Simulation summary

- BiAgSr in P-6m2, no. 187: PET-OMat-S (machine-learned potential) lowest ω_opt(Γ) (< 0 if imaginary) 27.64 1/cm
- Li5PS in P4/mmm, no. 123: SevenNet-l3i5 (machine-learned potential) lowest ω_opt(Γ) (< 0 if imaginary) 177.9 1/cm
- ordered La3NSe1.5S0.5 in C2, no. 5: GGA-PBEsol lowest ω_opt(Γ) (< 0 if imaginary) 36.39 1/cm
- Nb2Pt in I4/mcm, at 6 GPa: GGA-PBEsol lowest ω_opt(Γ) (< 0 if imaginary) 88.62 1/cm
- K2Cs2OIBr in I4mm, no. 107: MACE-MPA-0 (machine-learned potential) lowest ω_opt(Γ) (< 0 if imaginary) 32.10 1/cm
- Co4Si in I4/m, no. 87, -1.5% uniaxial strain along [001], other dimensions held: r²SCAN lowest ω_opt(Γ) (< 0 if imaginary) 184.0 1/cm
- BiSbTe2Cl2 in Pm, no. 6: HSE06+D3 lowest ω_opt(Γ) (< 0 if imaginary) 47.29 1/cm
- PbSi2CGe2 in Imm2, no. 44: GGA-PBEsol lowest ω_opt(Γ) (< 0 if imaginary) 42.06 1/cm
- InPd7 in I4/mmm, no. 139, +3% uniaxial strain along [100]: GGA-PBEsol lowest ω_opt(Γ) (< 0 if imaginary) 93.47 1/cm
- Zn2PdY3 in P-3m1, no. 164: HSE lowest ω_opt(Γ) (< 0 if imaginary) 55.47 1/cm
- CoZnB in P4/nmm, no. 129: PET-OMat-S (machine-learned potential) lowest ω_opt(Γ) (< 0 if imaginary) 98.85 1/cm
- strontium gallate in P2_1, no. 4: r²SCAN lowest ω_opt(Γ) (< 0 if imaginary) 65.89 1/cm, relative permittivity ε_r (electronic contribution, averaged over directions) 3.167, directionally averaged long-wavelength refractive index 1.780
- CdAg2SiTe4 in I-42m, no. 121: GGA-PBEsol lowest ω_opt(Γ) (< 0 if imaginary) 27.40 1/cm, average lattice thermal conductivity at 300 K 1.352 W/(m K), lattice thermal conductivity perpendicular to the c axis at 300 K 1.407 W/(m K), c-axis component of the lattice thermal conductivity tensor at 300 K 1.243 W/(m K), isotopically pure lattice thermal conductivity κ_pure at 300 K, averaged over x, y and z 1.368 W/(m K)
- TlS3Cl in R3m, no. 160: r²SCAN lowest ω_opt(Γ) (< 0 if imaginary) -63.20 1/cm, relative permittivity ε_r (electronic contribution, averaged over directions) 4.288, directionally averaged long-wavelength refractive index 2.071
- Zr2BTe in R-3m: HSE lowest ω_opt(Γ) (< 0 if imaginary) 131.1 1/cm
- ordered CdIn0.5Al1.5O4 in R-3m, no. 166: GGA-PBEsol lowest ω_opt(Γ) (< 0 if imaginary) 128.1 1/cm, relative permittivity ε_r (electronic contribution, averaged over directions) 4.163, average lattice thermal conductivity at 300 K 12.99 W/(m K), lattice thermal conductivity perpendicular to the c axis at 300 K 11.46 W/(m K), c-axis component of the lattice thermal conductivity tensor at 300 K 16.06 W/(m K), isotopically pure lattice thermal conductivity κ_pure at 300 K, averaged over x, y and z 13.20 W/(m K)
- NH4At in Imm2: r²SCAN lowest ω_opt(Γ) (< 0 if imaginary) -111.4 1/cm, relative permittivity ε_r (electronic contribution, averaged over directions) 3.085, directionally averaged long-wavelength refractive index 1.756
- AsNO in Cc, no. 9: r²SCAN lowest ω_opt(Γ) (< 0 if imaginary) 185.2 1/cm
- NaIrS2 in R-3m: GGA-PBEsol lowest ω_opt(Γ) (< 0 if imaginary) 118.7 1/cm, average lattice thermal conductivity at 300 K 10.99 W/(m K), lattice thermal conductivity perpendicular to the c axis at 300 K 15.60 W/(m K), isotopically pure lattice thermal conductivity κ_pure at 300 K, averaged over x, y and z 11.06 W/(m K)
- Rh2BaAs in R-3m, no. 166: MACE-MPA-0 (machine-learned potential) lowest ω_opt(Γ) (< 0 if imaginary) 47.83 1/cm
- MgHgO2 in R-3m: PET-OMAD-S+D3(BJ) (machine-learned potential) lowest ω_opt(Γ) (< 0 if imaginary) 126.4 1/cm
- MgCa2NSb in P4/mmm, no. 123: SevenNet-0 (machine-learned potential) lowest ω_opt(Γ) (< 0 if imaginary) 46.73 1/cm
- IrRbAgKH6 in F-43m, no. 216: LDA lowest ω_opt(Γ) (< 0 if imaginary) -462.7 1/cm, relative permittivity ε_r (electronic contribution, averaged over directions) 5.188, directionally averaged long-wavelength refractive index 2.278, signed birefringence (n_ε − n_ω) 0.000
- Ga2Fe2YC in P4/mmm, no. 123, +3% biaxial strain in the (001) plane: HSE lowest ω_opt(Γ) (< 0 if imaginary) 131.0 1/cm
- LuPd2Ag in P4/mmm, on the lattice of ScPd2Ag: HSE lowest ω_opt(Γ) (< 0 if imaginary) 116.2 1/cm
- Rh5Cr in Cmmm, no. 65: r²SCAN lowest ω_opt(Γ) (< 0 if imaginary) 140.6 1/cm
- CoSi2 in I4/mcm: PET-OMAD-S (machine-learned potential) lowest ω_opt(Γ) (< 0 if imaginary) 175.8 1/cm
- copper germanium telluride in Imm2, no. 44, -1.5% uniaxial strain along [001]: PET-OMat-S (machine-learned potential) lowest ω_opt(Γ) (< 0 if imaginary) 43.90 1/cm
- L21 AlCu2Ti, +0.8% biaxial strain in the (001) plane: r²SCAN lowest ω_opt(Γ) (< 0 if imaginary) 142.0 1/cm
- Nb5Si in Cmmm, no. 65, on the lattice of Nb5Ga: r²SCAN lowest ω_opt(Γ) (< 0 if imaginary) 79.72 1/cm
- Al2NP in P3m1, no. 156, +1% biaxial strain in the (0001) plane: GGA-PBEsol lowest ω_opt(Γ) (< 0 if imaginary) 76.77 1/cm
- RhMo2Nb2Ta in I4mm, no. 107, at 8 GPa: r²SCAN lowest ω_opt(Γ) (< 0 if imaginary) 75.93 1/cm